r2SCAN predicts that 4H-SiC (000$\bar{1}$) covered by Nb$_{3}$In has an interfacial energy σ of 1.18 J m-2. HSE06 + SOC gives the InSb/In$_{0.5}$Al$_{0.125}$Ga$_{0.375}$Sb heterojunction grown on In$_{0.875}$Ga$_{0.125}$Sb(001) a CBO (In$_{0.5}$Al$_{0.125}$Ga$_{0.375}$Sb − InSb) of 0.021 eV, a VBO (InSb − In$_{0.5}$Al$_{0.125}$Ga$_{0.375}$Sb) of -0.011 eV, a calculated bandgap of InSb of 0.103 eV and a calculated bandgap of In$_{0.5}$Al$_{0.125}$Ga$_{0.375}$Sb of 0.112 eV. r2SCAN predicts that ZnO (000$\bar{1}$) covered by ZrH has an interfacial energy σ of -4.97 J m-2. r2SCAN+rVV10 with dielectric-dependent hybrid r2SCAN band edges gives tetragonal AgAlTe$_{2}$ (103) deposited on tetragonal AgInSe$_{2}$ (103), lattice match 3 (remark: not checked against measurements) a VBO (AgAlTe$_{2}$ − AgInSe$_{2}$) of 0.33 eV and a CBO (AgAlTe$_{2}$ − AgInSe$_{2}$) of 1.57 eV. r2SCAN with HSE06 band edges gives Si (001) covered by Sr$_{5}$Si$_{3}$, with Ga segregated at the interface (remark: this method failed its lab check) an n-type Schottky barrier height of 0.34 eV and a p-type Schottky barrier height of 0.78 eV. r2SCAN with hybrid band edges gives amorphous Zn0.9Ga0.1O1.05 on 4H-SiC (remark: a learned potential made the glass; this method failed a lab check: barrier for electrons) a conduction-edge offset (Zn$_{0.9}$Ga$_{0.1}$O$_{1.05}$ relative to 4H-SiC) of -1.946 eV. HSE06 gives tetragonal AgInS$_{2}$ (110) deposited on tetragonal ZnSnAs$_{2}$ (110) (remark: not checked against measurements) a VBO (AgInS$_{2}$ − ZnSnAs$_{2}$) of -0.94 eV and a CBO (AgInS$_{2}$ − ZnSnAs$_{2}$) of -0.14 eV. r2SCAN+rVV10 with HSE06 band edges gives I4/mmm TiH2(101) on P4/nmm TmOI(001) (remark: this method failed a lab check: a barrier's change between two metals on one substrate; 4f levels left out) an n-type Schottky barrier height of 0.88 eV and a p-type Schottky barrier height of 3.14 eV. r2SCAN+rVV10 predicts that the rhombohedral MoS$_{2}$ (0001)/cubic SrTiO$_{3}$ (100) interface has a work of separation per unit area of 0.51 J m-2, a smallest cross-interface atomic separation of 2.85 Å and an interface dipole of -0.16 eV. r2SCAN+rVV10 gives the tetragonal TiAl$_{3}$ (112)/tetragonal CuAlS$_{2}$ (110) interface a smallest cross-interface atomic separation of 2.35 Å and an interface dipole of -0.54 eV. r2SCAN+rVV10 gives the cubic Ir (100)/tetragonal Sr$_{2}$ZnN$_{2}$ (001) interface (remark: this method failed a lab check: work of separation) a work of separation per unit area of 1.51 J m-2. r2SCAN+rVV10 gives the cubic ZnS (110)/tetragonal MgSiAs$_{2}$ (100) interface a work of separation per unit area of 0.57 J m-2, a smallest cross-interface atomic separation of 2.28 Å and an interface dipole of -0.06 eV.